First-principles data

Mg2CdZn3O6 [C2] / PBE+D4 / hole effective mass mh* harmonically averaged over directions 0.602 m_0
CdCl2 (cadmium chloride) [R-3m], isolated sheet, N = 4 layers / LDA (remark: doubtful) / hole effective mass mh* harmonically averaged over directions 4.584 m_0
W2MoS3Se3 [Cm] / GLLB-SC / hole effective mass mh* harmonically averaged over directions 0.783 m_0
Ni4SiGeO8 [F-43m] / r2SCAN / hole effective mass mh* harmonically averaged over directions 1.485 m_0
ordered SnS0.5Se0.5 [Amm2], isolated sheet, N = 2 layers / LDA (remark: doubtful) / hole effective mass mh* harmonically averaged over directions 0.102 m_0
Bi2Sb2SeSTe4 [Cm] / optB88-vdW / hole effective mass mh* harmonically averaged over directions 0.094 m_0
Sn3S2Se4 [Cm] / PBE+D3(BJ) (remark: doubtful) / hole effective mass mh* harmonically averaged over directions 0.572 m_0
MgZnSi2O6 [R3] / PBE+D3 (remark: doubtful) / hole effective mass mh* harmonically averaged over directions 2.268 m_0